Calculated properties

Task: estimate the PBEsol on HSE06 geometries result for a Mg_Al-Mg_Al pair in theta-Al2O3 (charge +1, spin 3/2, on the Al site with 4 O at a mean 1.77 Å and the Al site with 6 O at a mean 1.93 Å, about C1 symmetry, nucleus: O with 3 Al at 1.79 to 1.97 Å, 4.74 Å from the atom with the most spin).
Answer: isotropic hyperfine interaction with the oxygen-17 nucleus -11.1 MHz, ¹⁷O anisotropic HFCC A_aniso (A∥ = A_iso + 2A_aniso) -14.3 MHz, ¹⁷O CQ -1.46 MHz and spin density integrated over the atom's Voronoi cell 0.265 electrons

Q: What does r2SCAN give for a N_O-N_O pair in rutile SnO2 (charge +2, C1 symmetry, local vibrational mode: the only one, mainly a stretch of N-N)?
A: The mode kinetic energy fraction on one of the two defect N atoms is 0.51, the fraction of the mode's kinetic energy on the other of the two defect N atoms is 0.49 and the polar angle θ of the displacement relative to c (one N of the two in the defect) is 53 degrees.

Q: What does r2SCAN-D4//ωB97X-D3(BJ) give for the vapor-phase conversion of Co(CH2CHCH2)(CO)2 into CoH(CH2CHCH2)(CH3O)(CO)2 via CH3OH oxidative addition (remark: the same calculation in ωB97M-V missed its lab check on activation energies)?
A: The enthalpic barrier at 298 K from infinitely separated reactants along the singlet reaction path is 96.1 kJ mol⁻¹.

Q: What does harmonic transition-state theory on r2SCAN+rVV10//rev-vdW-DF2 give for the reaction Rh(MeCp)(chd)* + O* → Rh(cyclo[C(CH2)CHCHCHCH])(chd)* + OH* on Rh(211) precovered with 7.9 O per nm² (1.78 nm² cell, chd: 1,3-cyclohexadiene) (remark: the same calculation in rev-vdW-DF2 missed its lab check on clean surfaces' barriers; the layer rearranges into a higher form than its reference, and a lower one may exist; an adsorbate's ring lies on the surface, and has nearly left its metal; the slab's lower magnetic state isn't used; may be too fast, as any rise to the separated fragments isn't counted)?
A: The log10 of the site-normalized forward rate constant in s⁻¹ at unit coverages, 200 °C is 5.9, the log10 of the site-normalized forward rate constant in s⁻¹ at unit coverages, 300 °C is 7.1 and the log10 of the site-normalized forward rate constant in s⁻¹ at unit coverages, 400 °C is 8.0.

Task: estimate the r2SCAN+rVV10 on rev-vdW-DF2 geometries result for an ordered monolayer of the alkene C8H3F5 (Si-H* + R-CH=CH2 → Si-CH2CH2R*, R = pentafluorophenyl) on Si(111), with one H on each top Si atom (3.91 molecules per nm², 2 per cell) (remark: this kind of calculation missed its lab check; such changes were mostly too negative).
Answer: work function change upon coating (vacuum level shift, no band bending) 1.01 eV

Task: estimate the LAK on r2SCAN geometries result for a Ga atom (bonded to 4 O; 3.69 Å from the defect) at an O vacancy holding two H (charge 0; as two H on metals; the missing O was bonded to 1 Ga and 3 Zn; nearest metals Zn at 1.6 Å, Ga at 2.0 Å, Zn at 2.2 Å, Zn at 2.3 Å and Ga at 3.3 Å) in amorphous gallium-zinc oxide (1:5 Ga:Zn) (remark: such values missed their lab check; a learned potential made the glass).
Answer: ⁷¹Ga NMR quadrupolar coupling parameter C_Q 16.3 MHz

Task: estimate the r2SCAN result for a Ge_Si-F_C pair in 4H-SiC (in its lowest form at each charge) (remark: not checked against measurements).
Answer: relaxation volume of the defect with charge +1, electron chemical potential at the VBM 7.0 Å^3, relaxation volume ΔV_rel of the +1 charge state, Fermi energy at the conduction band edge 7.4 Å^3, slope of defect formation energy vs. (001) biaxial tensile strain, charge state +1, Fermi level at VBM -160 meV/%, dE_f/dε for uniaxial stress ∥ [100] (ε > 0 in tension, q = +1, EF = E_VBM, min. over orientations) -125 meV/% and max. dE_f/dε over orientations (uniaxial stress ∥ [100], tensile ε > 0, q = +1, EF = E_VBM) 55 meV/%

Task: estimate the TASK on r2SCAN+rVV10 geometries result for 2H-MoS2 (P63/mmc) with F on 2.08% of the S sites (7.7×10²⁰ cm⁻³) (bulk layered crystal, periodic array of neutral dopants, at the undoped r2SCAN+rVV10 lattice, site symmetry m, no spin-orbit coupling) (remark: not checked against measurements; another form is close in energy, and other methods may prefer it; other states lie between the host-like edges; the band edge that is followed isn't the host's outermost in this method).
Answer: calculated doping-induced band gap change between the host-like band edges 0.020 eV